First-principles data

At the r²SCAN level, TiPtCu4 (F-43m) shows a formation energy of -0.30 eV per atom.
According to r²SCAN, V2ZrBaO8 (C2/m) has a mean Bader basin volume (Ba) of 26.0 Å³, a mean Bader basin volume (Zr) of 10.1 Å³, a mean Bader basin volume (V) of 7.7 Å³ and a mean Bader basin volume (O) of 17.6 Å³.
According to r²SCAN, ZrAu3Zn (C2/m) has a field gradient Vzz (Zr) of -3.00 ×10²¹ V/m², a field gradient's asymmetry (Zr) of 0.09, a quadrupole coupling size (Zr) of 12.7 MHz, a highest NQR line (Zr) of 3.82 MHz, a field gradient Vzz (Zn) of -2.03 ×10²¹ V/m² and a field gradient's asymmetry (Zn) of 0.80.
According to r²SCAN+rVV10, PtHgBr5 (C2/c) has a volume of 28.2 Å³ per atom.
According to r²SCAN, NbPd9Al2 (P4/mmm) has an absorption of a small sphere in water (400 to 700 nm) of 11 μm²/μm³ and an absorption of a small sphere in water (700 to 1350 nm) of 2.8 μm²/μm³.
According to r²SCAN, Ni3Ti2Zr3 (P63/mcm) has a formation energy of -0.33 eV per atom.
According to r²SCAN, CuRh2Ti (Pmmn) has a resistivity times mean free path along worst axis of 11.4 ×10⁻¹⁶ Ω m².
At the r²SCAN level, NpMgSr2S5 (Cmc21) shows an electron mass (along a) of 3.1 m_e, an electron mass (along c) of 26 m_e and an electron mass (along b) of 30 m_e.
At the r²SCAN+rVV10 level, TaLiRb2Te4 (Fddd) shows a field gradient Vzz (Te) of 1.60 ×10²¹ V/m² and a field gradient's asymmetry (Te) of 0.80.
At the r²SCAN level, ZrHf3C2Se2 (P3m1) shows an elastic constant (C11) of 303 GPa, an elastic constant (C12) of 84.3 GPa, an elastic constant (C13) of 98.7 GPa, an elastic constant (C33) of 324 GPa, an elastic constant (C44) of 133 GPa and an elastic constant (C14) of -0.8 GPa.
According to r²SCAN+U, Sr2CuP2O8 (C2/m) has a magnetic moment of 0.00 μB per atom.
At the r²SCAN level, La3Sc2Zn3 (Immm) shows a nearest neighbours (Sc–Zn) of 2.81 Å and a nearest neighbours (La–Zn) of 3.19 Å.
According to HSE, LiSr2C3H (P4/mbm) has a calculated least direct gap of 2.37 eV and a calculated band gap with spin-orbit coupling of 1.95 eV.
At the r²SCAN level, FeSn4 (P4/mmm) shows a nearest neighbours (Fe–Sn) of 2.78 Å.
At the HSE level, BaHgF4 (C2/c) shows a calculated least direct gap of 4.54 eV, a calculated band gap with spin-orbit coupling of 4.38 eV and a calculated least direct gap with spin-orbit coupling of 4.43 eV.
At the r²SCAN level, Y2Ga2Al (Immm) shows a colour CIELAB (L*) of 75, a colour CIELAB (a*) of 1, a colour CIELAB (b*) of 2 and a colour CIELAB (C*) of 2.